Simulation summary

| Formula | Case | Method | Remark | Isotropic ¹³⁷Ba hyperfine coupling a [MHz] | Anisotropic ¹³⁷Ba hyperfine parameter b (A∥ = a + 2b) [MHz] |
|---|---|---|---|---|---|
| baddeleyite-type HfO2 | Nb_Hf-Ba_Hf associate, charge -2, spin 1/2, about C1 symmetry, nucleus: Ba with 7 O at 2.37 to 2.59 Å, part of the defect, 3.34 Å from the atom with the most spin | PBEsol on HSE06 geometries | the isotropic part lacks core polarization | -2.61 | 0.57 |